Calculated properties

Q: What does transition-state theory on rev-vdW-DF2//r2SCAN+rVV10 give for the reaction N-H* + Hf(NMe2)4 → N-Hf(NMe2)3* + HNMe2 (Hf(NMe2)4 = tetrakis(dimethylamido)hafnium) on β-Si3N4(0001) with 6.0 Si-H and 6.0 NH per nm² (1.50 nm² cell, gas at 10 Pa) (remark: this method missed its lab check on sticking probabilities)?
A: The Arrhenius parameter Ea for the rate constant from the adsorbed state at 250 °C is 1.07 eV, the log10 k_fwd (k_fwd in s⁻¹, adsorbed reactant) at 250 °C is -0.4, the decadic logarithm of the reverse reaction rate constant, k in s⁻¹, at 250 °C is 12.5 and the log10 of the reactive uptake coefficient at 250 °C is -16.0.